Computed values

## Nb2O5 in Cmmm, +1.6% uniaxial strain along [100]
DFT-PBEsol results
longest distance from O to its first shell of neighbours: 2.194 Å
mean transverse strain: -0.471 %